compound  case  method  remark  result
glassy SnO$_2$  one H2 molecule, at one cell's bottleneck, in a ring of 4 Sn and 4 O atoms, centred 1.82 Å from the nearest atom of the undisturbed glass, closest contact H to O 1.87 Å, at the transition state  r2SCAN+rVV10  a learned potential made the glass; bonds of the glass change; for the intact gas, which may also react with the glass  guest harm. vib. freq. (highest, glass fixed) 4180 cm⁻¹; 2nd highest harmonic vibrational wavenumber of the guest in the rigid glass 1060 cm⁻¹; guest harm. vib. freq. (3rd highest, glass fixed) 990 cm⁻¹; guest harm. vib. freq. (4th highest, glass fixed) 930 cm⁻¹; guest harm. vib. freq. (5th highest, glass fixed) 660 cm⁻¹
glassy Sc$_2$O$_3$  one He atom, site of lowest insertion energy in one supercell, nearest atom of the unperturbed glass 2.19 Å from its center, tightest contact He–O 2.31 Å, thermal motion neglected  r2SCAN+rVV10  a learned potential made the glass  guest harm. vib. freq. (highest, glass fixed) 480 cm⁻¹; 2nd highest harmonic vibrational wavenumber of the guest in the rigid glass 460 cm⁻¹; guest harm. vib. freq. (3rd highest, glass fixed) 290 cm⁻¹
SiBCN glass (H atomic fraction 8%, model stoichiometry Si$_{28}$B$_{24}$N$_{54}$C$_8$H$_{10}$)  one NO molecule, site of lowest insertion energy in one supercell, nearest atom of the unperturbed glass 2.7 Å from its center, tightest contact O–H 2.48 Å, thermal motion neglected  r2SCAN+rVV10  the glass is a bond-switching model; the search can miss sites where the gas takes an electron or reacts; for the intact gas, which may also react with the glass  guest harm. vib. freq. (highest, glass fixed) 1890 cm⁻¹; 2nd highest harmonic vibrational wavenumber of the guest in the rigid glass 230 cm⁻¹; guest harm. vib. freq. (3rd highest, glass fixed) 140 cm⁻¹; guest harm. vib. freq. (4th highest, glass fixed) 120 cm⁻¹; guest harm. vib. freq. (5th highest, glass fixed) 100 cm⁻¹; guest harm. vib. freq. (6th highest, glass fixed) 50 cm⁻¹
amorphous As2Se3  one NO molecule, at one cell's bottleneck, centred 1.96 Å from the nearest atom of the undisturbed glass, closest contact N to Se 2.66 Å, at the transition state  r2SCAN+rVV10  a learned potential made the glass; the search can miss sites where the gas takes an electron or reacts  guest harm. vib. freq. (highest, glass fixed) 1780 cm⁻¹; 2nd highest harmonic vibrational wavenumber of the guest in the rigid glass 310 cm⁻¹; guest harm. vib. freq. (3rd highest, glass fixed) 180 cm⁻¹; guest harm. vib. freq. (4th highest, glass fixed) 140 cm⁻¹; guest harm. vib. freq. (5th highest, glass fixed) 120 cm⁻¹